LAK ΔSCF on r²SCAN geometries run on Ti3AlC(001)/m-HfO2(001)/Ti3AlC(001) MIM structure, Ti atom (bonded to 1 N at 2.08 Å, 1 O at 2.47 Å and 4 Al at 2.73 to 3.03 Å; bonded to the added N; in the electrode's outer plane) at N on C's site (2.1 Å into the electrode from the electrode's outer plane) in a stack (remark: atoms' shifts narrowly missed their lab check; one small model of the interface; the stack's own moments are left out) finished: Ti 2p3/2 XPS peak position in binding energy (EF = 0, calibrated to one measured peak) = 454.30 eV, Ti 2p XPS peak shift on the binding-energy scale, measured from the mean position inside the defect-free electrode = 0.19 eV